{"compound": "non-crystalline In₀.₄₁Si₀.₂₄Sn₀.₂₃Mg₀.₁₂O₁.₆₈", "method": "r2SCAN+rVV10", "remark": "a learned potential made the glass; this method failed its lab check; its conductivities tend to be low", "Allen-Feldman thermal conductivity at 300 K [W/(m K)]": 0.683, "thermal diffusivity at 300 K [mm²/s]": 0.292}
{"compound": "non-crystalline Si₀.₁As₀.₀₅Te₀.₅S₀.₃₅", "method": "r2SCAN+rVV10", "remark": "a learned potential made the glass; the alloy has partly unmixed; this method failed its lab check; its conductivities tend to be low", "Allen-Feldman thermal conductivity at 300 K [W/(m K)]": 0.137, "thermal diffusivity at 300 K [mm²/s]": 0.115}
{"compound": "amorphous Si35Al28B20Mg17 oxide", "method": "r2SCAN+rVV10", "remark": "a learned potential made the glass; this method failed its lab check; its conductivities tend to be low", "Allen-Feldman thermal conductivity at 300 K [W/(m K)]": 0.923, "thermal diffusivity at 300 K [mm²/s]": 0.456}
{"compound": "non-crystalline Sn₀.₅In₀.₁₈Si₀.₁₈Ga₀.₁₄O₁.₈₄", "method": "r2SCAN+rVV10", "remark": "a learned potential made the glass; this method failed its lab check; its conductivities tend to be low", "Allen-Feldman thermal conductivity at 300 K [W/(m K)]": 0.719, "thermal diffusivity at 300 K [mm²/s]": 0.302}